Computed values

aqueous-phase conversion of [Cr(H2O)6]³⁺ to [Cr(C5H7O2)(H2O)4]²⁺ by uptake of C5H7O2⁻ and loss of 2 H2O, ligand, in any protonation state: acetylacetonate | r2SCAN-D4/SMD//B3LYP-D4 with 12 explicit outer waters (remark: the same calculation in ωB97M-V/SMD missed its lab check; the method's mean absolute error on like measurements is 1.9 log units) | binding constant expressed as log10 K at 25 °C: 15.1
beta-SiC, native carbon interstitial (C_i), 3C polytype, charge 0, spin 1, about D2d symmetry, nucleus: C with 4 Si at 1.85 to 1.90 Å, 2.75 Å from the atom with the most spin, mean of 8 alike | HSE | ¹³C isotropic hyperfine parameter a_iso: 11.6 MHz | anisotropic ¹³C HFC A_aniso (A∥ = A_iso + 2A_aniso): 1.65 MHz | site spin magnetisation (Voronoi-cell integration): 0.030 electrons | s-projected spin magnetization within the atom's PAW sphere: 0.004 electrons | integrated p spin density inside the atomic PAW sphere: 0.013 electrons
bare Ru(0001) slab, (benzene)(1,3-cyclohexadiene)ruthenium adsorbed on a full inhibitor layer of acetic acid (bound by AcOH → C2H3O2* + ½ H2; 7.6 per nm²), supercell area of 1.57 nm² | rev-vdW-DF2//r2SCAN+rVV10 (remark: not checked against measurements) | adsorption energy for molecular (undissociated) adsorption, negative if favourable: -0.35 eV
h-BN-like Al0.75Sc0.25N with 6.25% Zr and 2.08% compensating vacancies on the cation sublattice, constrained to be planar, stress-free, Al32Sc12Zr3N48 SQS supercell, one configuration | r2SCAN+rVV10 (remark: not checked against measurements) | lattice parameter a: 3.426 Å | lattice constant c: 4.305 Å
polar orthorhombic (Pca21) ZrO2 with Se on 6.25% of the anion sites, Zr32O60Se4 cell at its equilibrium lattice parameters | LDA (remark: not checked against measurements) | lattice parameter a: 5.292 Å | cell parameter b: 5.088 Å | lattice constant c: 5.113 Å
V_O near the a-Al2O3/a-In3GaZn2O8 interface, 2.6 Å into the amorphous In3GaZn2O8 from interface 1, total charge +1, reaction: H in the O vacancy → the vacancy + H on a nearby anion | HSE (remark: one path at one site in one model; an end point may not be fully relaxed; more than one step, with one saddle converged; not checked against measurements) | energy barrier from the initial state to the transition state: 1.37 eV
indium gallium oxide (amorphous, 2 In per 1 Ga), O atom (bonded to 4 In; 2.86 Å from the defect) at interstitial H (charge -1; as a hydroxyl; nearest metals In at 2.5 Å, Ga at 2.5 Å, In at 2.6 Å, In at 2.6 Å and In at 2.9 Å) | r²SCAN (remark: not checked against measurements; a learned potential made the glass; it may ionize in a larger cell; metals trap two of the electrons, and in HSE06 such forms are almost never as stable as charge +1; includes a lasting rearrangement of the glass; without the cell's charged background, about 0.2 eV higher per unit of positive charge; with the core hole its sign may differ) | initial-state oxygen 1s core-electron binding energy minus its mean value in the film without defects: 0.05 eV | ΔEB(O 1s, initial state) with respect to the same site in the defect-free cell: 0.03 eV
Ti-doped polar orthorhombic ZrO2 (Pca2₁) with Ti on 6.25% of cation sites, film orientation (111), biaxial strain -2%, alloy model: one Zr30Ti2O64 SQS, domain state: single, tensor axes: 1 = long axis, 3 = P direction from the fluorite reference | GGA-PBEsol (remark: not checked against measurements) | stiffness matrix element C11: 401 GPa | stiffness matrix element C22: 380 GPa | stiffness matrix element C33: 355 GPa | stiffness matrix element C23: 127 GPa | stiffness matrix element C13: 125 GPa | stiffness matrix element C12: 168 GPa